DFT results

LDA run on Ta2Mo (P-3m1), (11-20) surface, 9.1 Å film (remark: doubtful: it includes the strain energy of another functional's geometry) finished: surface energy = 3.04 J/m²
rVV10 run on Sc2Br2Cl (C2/m) finished: calculated widest gap near the Fermi level = 0.587 eV, calculated gap between filled and empty levels = 0.587 eV
r²SCAN+D3(BJ) run on 2H-TaS2 (P63/mmc), Te substituting for S, 1 in 16 finished: lattice constant a = 3.346 Å, lattice constant c = 12.27 Å, mean distance from the doped site to its 3 nearest neighbours = 2.796 Å, change in volume per atom = 3.090 %
BLYP run on La₅AgS₈ (I4̄, tetragonal), point defect V_{S}⁰ (site 1 of 2), 28-atom supercell, referenced to the pure elements (remark: doubtful: it includes the strain energy of another functional's geometry) finished: formation energy = 2.14 eV
rVV10 run on FeC₆Sn₂N₆ (P3̄, trigonal), ultrathin sheet, layer count 1 finished: ionization potential = 5.26 eV
HSE06 run on MgSc₅Zn₄ (P4/mmm, tetragonal), (110)-oriented surface, 9.3 Å thick film (remark: doubtful: it includes the strain energy of another functional's geometry) finished: surface energy = 1.40 J/m²
r²SCAN+SOC run on ZnPbSe₂ (P4/mmm, tetragonal) finished: density of states within about 0.4 eV of the Fermi level = 0.207 states/eV per atom, energy of mixing from PbSe and ZnSe in the Fm-3m structure = 176.0 meV/atom
r2SCAN run on Rb₂MgCl₂I₂ (I4/mmm, tetragonal), (100)-oriented surface, 5.1 Å thick film finished: surface energy = 0.19 J/m²
PBEsol run on La₃PbC (R3̄m, rhombohedral), point defect Al_{Pb}, 1 out of 7 finished: density of states within about 0.4 eV of the Fermi level = 0.576 states/eV per atom
PBEsol+U run on UO2F2, S substituting for F in a sheet, 1 in 14 (remark: doubtful: the result may have an error that comes from the set-up or the analysis) finished: electron affinity = 7.62 eV
LDA run on Ga₆P₅As (P31m, trigonal), point defect Ge_{P} (site 1 of 2), 1 out of 15 (remark: doubtful: it includes the strain energy of another functional's geometry) finished: substitution energy = 1.47 eV
r2SCAN run on Mg2SSe (Pmmn), (100) surface, 5.6 Å film finished: mean distance to the nearest neighbour = 2.557 Å, distance between the film's outermost nuclei = 3.942 Å, shortest distance between two atoms = 2.483 Å
LDA run on tetragonal zircon BiVO4 (I41/amd), Co substituting for Bi, 25% Co (remark: doubtful) finished: calculated widest gap near the Fermi level = 0.575 eV
PET-OMat-S (machine-learned potential) run on Ti2CoZn (P4/mmm) finished: bulk modulus = 134 GPa
PBEsol run on Au₂Ag₃Cu₂ (Cmmm, orthorhombic), (110)-oriented surface, 12.0 Å thick film finished: work function = 4.57 eV
r2SCAN run on In₃PSb₂ (P3̄m1, trigonal), (112̄0)-oriented surface, 4.0 Å thick film finished: work function = 4.30 eV
EAM (force field) run on Co₄Pt₃Ni (Immm, orthorhombic) finished: lowest optical phonon at the zone centre (negative if imaginary) = 89.39 cm⁻¹
HSE06 run on MnFeNi₂ (R3m, rhombohedral), (112̄0)-oriented surface, 4.9 Å thick film finished: calculated band gap = 0.00 eV
SevenNet-l3i5 (machine-learned potential) run on Pd₂Ni₆N (Fm3̄m, cubic), (111)-oriented surface, 4.2 Å thick film finished: surface energy = 1.47 J/m²
r²SCAN+D3(BJ) run on TiSnSe₂Te₂ (P2/m, monoclinic) finished: volume = 27.5 Å³ per atom
r²SCAN+D3(BJ) run on Y₂SiI₂ (R3̄m, rhombohedral) finished: volume = 32.3 Å³ per atom
HSE06 run on FeCo₄Ge (C2/m, monoclinic) finished: density of states within about 0.2 eV of the Fermi level = 0.266 states/eV per atom, spin polarisation near the Fermi level = -16.67 %, largest spin moment on one atom = 3.175 μB
HSE06 run on RbHS (R3m) finished: calculated widest gap near the Fermi level = 4.297 eV, calculated gap between filled and empty levels = 4.297 eV
PBEsol+D3(BJ) run on BaBr₂ (P31m, trigonal), point defect Cs_{Ba} (site 1 of 2), 1 out of 9 finished: calculated widest gap near the Fermi level = 3.983 eV, calculated gap between filled and empty levels = 0.000 eV
GAM run on LaAu₂ZnAl₂ (C2/m, monoclinic), point defect Ga_{Au}, 1 out of 8 (remark: doubtful: it includes the strain energy of another functional's geometry) finished: substitution energy = -0.23 eV
HSE06+D3(BJ) run on HfPt₂S₂Se₄ (P3m1, trigonal), point defect V_{S}⁰ (next to 3 Hf), 36-atom supercell finished: calculated widest gap near the Fermi level = 0.309 eV, calculated gap between filled and empty levels = 0.251 eV
HSE06 run on Sr₅CaZn₆ (Cmmm, orthorhombic) (remark: doubtful: it includes the strain energy of another functional's geometry) finished: formation energy = -0.13 eV per atom
r2SCAN run on La4Pt (I4/m), Ag substituting for Pt, 1 in 5 finished: density of states within about 0.4 eV of the Fermi level = 1.249 states/eV per atom
MACE-MPA-0 (machine-learned potential) run on FePt4Pd4 (I4/mmm), (110) surface, 11.6 Å film finished: surface energy = 1.70 J/m²
LDA run on ZrS₂, ultrathin sheet finished: electron affinity = 5.51 eV
r²SCAN+D3(BJ) run on VPt₃SSe₇ (Pm, monoclinic), point defect Se_{Pt}⁰ (site 3 of 3), 24-atom supercell finished: mean outward shift of the defect site's first shell of neighbours = 0.127 Å, largest shift of a host atom = 0.176 Å
OFR2 run on M-type LuTaO₄ (C2/c, monoclinic), point defect Zn_{Ta}, 1 out of 4 finished: net spin moment of the cell = 3 μB, largest spin moment on one atom = 0.651 μB